DFT results

amorphous oxide of In and Zn in the atomic ratio 5:1, O atom (neighbours Zn at 1.90 Å (which has 4 O), In at 2.09 Å (6 O), In at 2.22 Å (6 O)), pristine structure from quench run 6, 1 eV line broadening, absolute energy scale set by the measured peak of ZnO by r2SCAN with half a core hole (remark: not checked against measurements; a learned potential made the glass) -> O K-edge σ_abs at peak 1 of 3 0.73 Mb, O K-edge XAS intensity at the top of peak 2 of 3 (as a cross section) 0.92 Mb, σ_peak (O K-edge XAS, peak 3 of 3) 1.00 Mb
amorphous oxide of In and Zn in the atomic ratio 1:2, O atom (neighbours Zn at 1.97 Å (which has 4 O), In at 2.10 Å (6 O), In at 2.14 Å (5 O), In at 2.40 Å (6 O)), pristine structure from quench run 1, 1 eV line broadening, absolute energy scale set by the measured peak of ZnO by LAK with a full core hole on r2SCAN geometries (remark: not checked against measurements; a learned potential made the glass) -> O K-edge σ_abs at peak 1 of 3 0.95 Mb, O K-edge XAS intensity at the top of peak 2 of 3 (as a cross section) 0.84 Mb, σ_peak (O K-edge XAS, peak 3 of 3) 0.40 Mb